First-principles data

With r²SCAN, we obtain for a neutral silicon monovacancy (next to 3 Co and 1 Ni) in rhombohedral HfCoNiSi₃ in R3m, rhombohedral (supercell of 24 atoms) a density of states within about 0.4 eV of the Fermi level of 0.473 states/eV per atom.

With r²SCAN+rVV10, we obtain for platinum on the nickel site in cubic WNi₃ in Pm3̄n, cubic (x_Pt = 4.17%) a density of states within about 0.4 eV of the Fermi level of 0.377 states/eV per atom.

With r²SCAN+D3(BJ), we obtain for vanadium aluminium carbide MAX phase a density of states within about 0.4 eV of the Fermi level of 0.510 states/eV per atom.

Calculations on Cd substituting for Ca in SrCaSi4 in P-3m1 (1 in 4) with r²SCAN-L yield a density of states within about 0.4 eV of the Fermi level of 0.203 states/eV per atom.

With optB88-vdW, we obtain for tetragonal Ca₂Ir₂GaSi in P4mm, tetragonal a density of states within about 0.4 eV of the Fermi level of 0.407 states/eV per atom.

With HSE12, we obtain for triclinic Hf₂Nb₁₆C₁₅ in P1, triclinic (small pair separation) a density of states within about 0.4 eV of the Fermi level of 0.240 states/eV per atom.

Calculations on neutral copper on the cobalt site in monoclinic CoNi₄Cu₃ in P2/m, monoclinic (supercell of 32 atoms) with HSE12 yield a density of states within about 0.4 eV of the Fermi level of 0.229 states/eV per atom, a spin polarisation near the Fermi level of -17.59 %, a net spin moment of the cell of 19.94 μB and a largest spin moment on one atom of 2.257 μB.

With MGGAC, we obtain for tetragonal MnPd₆In in P4/mmm, tetragonal a density of states within about 0.4 eV of the Fermi level of 0.712 states/eV per atom, a spin polarisation near the Fermi level of -11.43 % and a largest spin moment on one atom of 4.189 μB.

Calculations on tetragonal AgBiSb₂Te₄ in I4/mmm, tetragonal with r²SCAN yield a density of states within about 0.4 eV of the Fermi level of 0.463 states/eV per atom.

With HSE06+D3(BJ), we obtain for P substituting for Se (site 6 of 9) in Ti2Sn3SSe9 in P1 (1 in 18) a density of states within about 0.4 eV of the Fermi level of 0.230 states/eV per atom.

With PBEsol, we obtain for a neutral palladium monovacancy (site 2 of 4) in monoclinic Y₃Pd₈Cu in Cm, monoclinic (supercell of 36 atoms) a density of states within about 0.4 eV of the Fermi level of 0.512 states/eV per atom.

Calculations on P substituting for S in Sn3Ge2S2Se8 in P-3m1 (1 in 6) with HSE03 yield a density of states within about 0.4 eV of the Fermi level of 0.263 states/eV per atom.

With r²SCAN, we obtain for a neutral Zr vacancy (site 3 of 4) in Zr3CN2 in P-6m2 (36-atom cell) a density of states within about 0.4 eV of the Fermi level of 0.295 states/eV per atom.

Calculations on a neutral carbon monovacancy (site 2 of 2) in monoclinic Zr₈C₃N₄ in C2/m, monoclinic (supercell of 30 atoms) with r²SCAN yield a density of states within about 0.4 eV of the Fermi level of 0.293 states/eV per atom.

With MS-PBEl, we obtain for ZrTiNi4 in Cmmm a density of states within about 0.4 eV of the Fermi level of 0.896 states/eV per atom.

With r²SCAN+SOC, we obtain for neutral zirconium on the hafnium site in hexagonal HfZr₂TaN₄ in P6̄m2, hexagonal (supercell of 32 atoms) a density of states within about 0.4 eV of the Fermi level of 0.316 states/eV per atom.

With optPBE-vdW, we obtain for V substituting for Ga in Ti2GaC MAX phase in P63/mmc (1 in 8) a density of states within about 0.4 eV of the Fermi level of 0.531 states/eV per atom, a spin polarisation near the Fermi level of 6.61 %, a net spin moment of the cell of 2.295 μB and a largest spin moment on one atom of 1.479 μB.

With vdW-DF-C09, we obtain for tetragonal CuGa₂Te₄ in I4̄2m, tetragonal a density of states within about 0.4 eV of the Fermi level of 0.429 states/eV per atom.

Calculations on neutral copper on the iridium site in cubic Ir₄Cu₃O₁₂ in Im3̄, cubic (supercell of 38 atoms) with HSE06 (remark: doubtful: the run may have ended in a false, metastable or unconverged electronic or spin state) yield a density of states within about 0.4 eV of the Fermi level of 0.393 states/eV per atom.

Calculations on tetragonal Zr₄CuGa in P4/mcc, tetragonal with optB88-vdW yield a density of states within about 0.4 eV of the Fermi level of 1.246 states/eV per atom.

With MGGAC, we obtain for Zr3NbO in Pm-3m a density of states within about 0.4 eV of the Fermi level of 0.699 states/eV per atom.

With HSE06, we obtain for a neutral zinc monovacancy in monoclinic La₅Pd₅Zn₂ in C2/m, monoclinic (supercell of 36 atoms) a density of states within about 0.4 eV of the Fermi level of 0.545 states/eV per atom.

Calculations on iron on the cobalt site in cubic Ba₂CoPtO₆ in Fm3̄m, cubic (sublattice concentration 1/4) with r²SCAN (remark: not the ground state) yield a density of states within about 0.4 eV of the Fermi level of 0.430 states/eV per atom, a spin polarisation near the Fermi level of -80.54 %, a net spin moment of the cell of 21 μB and a largest spin moment on one atom of 3.915 μB.

With HSE06, we obtain for neutral magnesium on the calcium site in cubic ordered Ba₀.₅Ca₀.₅Mg₀.₅Zn₀.₅ in F4̄3m, cubic (supercell of 32 atoms) a density of states within about 0.4 eV of the Fermi level of 0.740 states/eV per atom.

Calculations on arsenic on the germanium site in tetragonal BaRh₂Ge₂ in I4/mmm, tetragonal (x_As = 10%) with PBEsol yield a density of states within about 0.4 eV of the Fermi level of 0.387 states/eV per atom.

With LDA, we obtain for hexagonal NbW₃S₄Se₄ in P6̄m2, hexagonal a density of states within about 0.4 eV of the Fermi level of 0.239 states/eV per atom.

Calculations on iridium on the titanium site in L12 titanium trialuminide (x_Ir = 25%) with OFR2 yield a density of states within about 0.4 eV of the Fermi level of 0.440 states/eV per atom.

With r²SCAN, we obtain for a neutral nickel monovacancy (site 2 of 5) in tetragonal TaMnNi₁₄ in P4/mmm, tetragonal (supercell of 32 atoms) a density of states within about 0.4 eV of the Fermi level of 0.939 states/eV per atom, a spin polarisation near the Fermi level of -53.32 %, a net spin moment of the cell of 20.37 μB and a largest spin moment on one atom of 3.607 μB.

With HSE06, we obtain for silver on the iridium site in tetragonal TiIrAl₅ in P4/mmm, tetragonal (sublattice concentration 1/4) a density of states within about 0.4 eV of the Fermi level of 0.348 states/eV per atom.

Calculations on gallium on the germanium site in rhombohedral Mn₂Ni₃Ge in R3̄m, rhombohedral (sublattice concentration 1/4) with HISS yield a density of states within about 0.4 eV of the Fermi level of 0.293 states/eV per atom, a spin polarisation near the Fermi level of -19.96 %, a net spin moment of the cell of 40.25 μB and a largest spin moment on one atom of 4.443 μB.

With PBEsol, we obtain for monoclinic Sc₆Ag₅Bi in C2/m, monoclinic a density of states within about 0.4 eV of the Fermi level of 1.020 states/eV per atom.

With LDA, we obtain for tellurium on the bismuth site (site 3 of 3) in monoclinic Y₄SbBi₃ in P2/c, monoclinic (x_Te = 16.7%) a density of states within about 0.4 eV of the Fermi level of 0.226 states/eV per atom.